formula & case & functional & remark & E$_{c}$ (intrinsic, max. path slope, forward) [MV/cm] & intrinsic coercive field from the maximum slope of the switching path, backward [MV/cm] \\
\hline
wurtzite AlN with In on 25% of the cation sites, with the dopants filling whole columns along c & stress-free, Al36In12N48 cell, uniform polarization reversal through the layered hexagonal structure & r²SCAN+rVV10 & this method missed its lab check; real films switch at far lower fields & 39.9 & 39.9 \\
wurtzite AlN:Hf with 12.5% cation-site substitution and 4.17% of cation sites vacant for charge compensation & zero stress, single Al$_{40}$Hf$_{6}$N$_{48}$ SQS, homogeneous polarization switching via the nonpolar h-BN-like phase & DFT (LDA) & the same calculation in r2SCAN+rVV10 missed its lab check; real films switch at far lower fields & 16.0 & 15.9 \\
wurtzite-type AlN with lutetium substituted on 8.33% of the cation sites & biaxially strained (-1%) (0001) film, single Al$_{44}$Lu$_{4}$N$_{48}$ SQS, coherent polarization reversal through the layered hexagonal phase & DFT-r2SCAN & the same calculation in r2SCAN+rVV10 missed its lab check; real films switch at far lower fields & 39.3 & 39.3 \\
polar orthorhombic (space group No. 29) Hf$_{0.5}$Zr$_{0.5}$O$_{2}$ with Sc on 6.25% of cation sites, compensating V_O on 1.56% and uncompensated V_O on 1.56% of O sites & zero stress, single Hf$_{15}$Zr$_{15}$Sc$_{2}$O$_{62}$ SQS, homogeneous polarization switching via the tetragonal phase & DFT (LDA) & the same calculation in r2SCAN+rVV10 missed its lab check; real films switch at far lower fields & 10.6 & 9.3 \\
In-doped polar orthorhombic HfO$_{2}$ (Pca2₁) with In on 12.5% of cation sites and charge-compensating vacancies on 3.12% of O sites & no applied stress, one quasirandom Hf$_{28}$In$_{4}$O$_{62}$ supercell, single-domain homogeneous reversal, Pbcm-mediated, O crossing from one side of the cation planes to the other & r²SCAN+rVV10 & this method missed its lab check; real films switch at far lower fields & 17.0 & 17.0 \\
polar Pca2₁ HfO$_{2}$ with cation-site Y and anion-site F fractions of 3.12% and 1.56% respectively & zero stress, single Hf$_{31}$YO$_{63}$F SQS, homogeneous polarization switching via the tetragonal phase & DFT-r2SCAN & the same calculation in r2SCAN+rVV10 missed its lab check; real films switch at far lower fields & 18.6 & 18.1 \\
La-doped polar orthorhombic Hf$_{0.5}$Zr$_{0.5}$O$_{2}$ (Pca2₁) with La on 6.25% of cation sites and charge-compensating vacancies on 1.56% of O sites & (001) film, +2% biaxial strain, Hf$_{15}$Zr$_{15}$La$_{2}$O$_{63}$ SQS cell, homogeneous polarization switching via Pbcm with O crossing the cation planes & DFT (LDA) & the same calculation in r2SCAN+rVV10 missed its lab check; real films switch at far lower fields & 15.8 & 15.3 \\
Ca-doped polar orthorhombic HfO$_{2}$ (Pca2₁) with Ca on 3.12% of cation sites and charge-compensating vacancies on 1.56% of O sites & ε = +2% (biaxial), (001) film, Hf$_{31}$CaO$_{63}$ SQS supercell, uniform P reversal, spacer and polar layers trading places & r²SCAN+rVV10 & this method missed its lab check; the path passes a structure below both polar states; real films switch at far lower fields & 21.9 & 15.3 \\
polar orthorhombic (space group No. 29) Hf$_{0.5}$Zr$_{0.5}$O$_{2}$ with Ca on 3.12% of cation sites, compensating V_O on 1.56% and uncompensated V_O on 1.56% of O sites & no applied stress, one quasirandom Zr$_{16}$Hf$_{15}$CaO$_{62}$ supercell, single-domain homogeneous reversal, Pbcm-mediated, O crossing from one side of the cation planes to the other & DFT-PBEsol & the same calculation in r2SCAN+rVV10 missed its lab check; real films switch at far lower fields & 17.3 & 16.5 \\
polar orthorhombic (Pca21) ZrO$_{2}$ with Sn on 18.8% of the cation sites & zero stress, single Zr$_{26}$Sn$_{6}$O$_{64}$ SQS, homogeneous polarization switching via the tetragonal phase & r²SCAN+rVV10 & this method missed its lab check; real films switch at far lower fields & 11.2 & 8.2 \\
polar orthorhombic (Pca21) ZrO2 with Sc on 6.25% of the cation sites, compensating vacancies on 1.56% of the O sites and uncompensated vacancies on 1.56% of the O sites & stress-free, one quasi-random Zr30Sc2O62 cell, uniform polarization reversal with oxygen crossing the cation planes, through Pbcm & DFT (LDA) & the same calculation in r2SCAN+rVV10 missed its lab check; real films switch at far lower fields & 14.1 & 13.8 \\
Sr-doped polar orthorhombic HfO$_{2}$ (Pca2₁) with Sr on 3.12% of cation sites and charge-compensating vacancies on 1.56% of O sites & (111) film with ε$_{xx}$ = ε$_{yy}$ = -3% in the film plane, one Hf$_{31}$SrO$_{63}$ SQS supercell, all polar units switched together via the tetragonal phase & r²SCAN+rVV10 & this method missed its lab check; the tetragonal structure is no minimum here, so the path may pass by others; real films switch at far lower fields & 20.1 & 16.2 \\
Al,Ge-codoped polar orthorhombic (Pca2_1) Hf$_{0.5}$Zr$_{0.5}$O$_{2}$ with Al on 6.25% and Ge on 3.12% of the cation sites and compensating vacancies on 1.56% of the O sites & zero stress, single Zr$_{15}$Hf$_{14}$Al$_{2}$GeO$_{63}$ SQS, homogeneous polarization switching via the tetragonal phase & DFT (LDA) & the same calculation in r2SCAN+rVV10 missed its lab check; the tetragonal structure is distorted; real films switch at far lower fields & 12.4 & 6.0 \\
w-ZnO:Mg with Mg at 25% of cation sites, filling adjacent (0001) cation layers successively & homogeneous ferroelectric switching via the layered hexagonal (h-BN-like) state, Zn$_{36}$Mg$_{12}$O$_{48}$ supercell, zero external stress & DFT (LDA) & the same calculation in r2SCAN+rVV10 missed its lab check; real films switch at far lower fields & 15.0 & 15.0 \\
Pca2₁ ZrO$_{2}$ with Ca on 3.12% and Mo on 3.12% of the cation sites & σ = 0, one Zr$_{30}$CaMoO$_{64}$ SQS supercell, coherent polarization reversal with polar/spacer layer exchange & DFT (LDA) & the same calculation in r2SCAN+rVV10 missed its lab check; real films switch at far lower fields & 8.8 & 8.9 \\
polar orthorhombic (Pca21) HfO2 with Si on 3.12% of the cation sites and uncompensated vacancies on 1.56% of the O sites & stress-free, one quasi-random Hf31SiO63 cell, uniform polarization reversal with oxygen crossing the cation planes, through Pbcm & DFT (LDA) & the same calculation in r2SCAN+rVV10 missed its lab check; real films switch at far lower fields & 18.9 & 19.3 \\